First-principles data

KNi2As2 (space group I4/mmm) by PBE -> volume 20.6 Å³ per atom